Computed values

Task: estimate the RPBE on rescaled r2SCAN geometries result for a free-standing 1.33 nm diameter [010] nanowire of IrSi (Pnma) (32 atoms per repeat, as Ir16Si16, 300 K, current along the wire) (remark: not checked against measurements).
Answer: ballistic conductance 11.2 G₀, area-normalized ballistic conductance 0.611 ×10¹⁵ S/m², ballistic conductance per area normalized to the bulk value 0.905 and conductivity ratio σ/σ_bulk assuming equal, constant relaxation times 0.588

Q: What does transition-state theory on RPBE with r2SCAN+rVV10's prefactor give for isolated Mn_ad on Ru(0001) (biaxial tension, ε = 1.5%) (remark: not checked against measurements; only a scale, as the barrier is under 3 kT)?
A: The per-path rate constant for hopping in the lowest-barrier direction at 400 °C is 1.2e+11 s⁻¹.